Calculated properties

crystal  system  method  remark  result
amorphous indium gallium oxide with an atomic In:Ga ratio of 1:1  In atom (bonded to 5 O; 2.32 Å from the defect) at an O vacancy (charge +2; the missing O was bonded to 3 In; nearest metals In at 1.9 Å, In at 2.3 Å, In at 2.4 Å, In at 3.1 Å and Ga at 3.2 Å)  r²SCAN  such values missed their lab check, which had only other elements; a learned potential made the glass  C_Q (e²qQ/h) of ¹¹⁵In 175 MHz; electric-field-gradient (EFG) asymmetry η 0.86
clean W(110)  reaction [C2H3O2]* + Mo(MeCp)(CO)2(NO) → [C2H3O2]Mo(MeCp)(CO)(NO)* + CO (Mo(MeCp)(CO)2(NO) = dicarbonyl(methylcyclopentadienyl)(nitrosyl)molybdenum) at a full inhibitor layer of acetic acid (bound by AcOH → C2H3O2* + ½ H2; 7.4 per nm²), less one molecule per cell,, 1.48 nm² supercell  optB88-vdW//r2SCAN+rVV10  not checked against measurements; an unconfirmed saddle  ΔE‡ relative to the separated reactants 1.60 eV; ΔE‡ (from the adsorbed state) 2.22 eV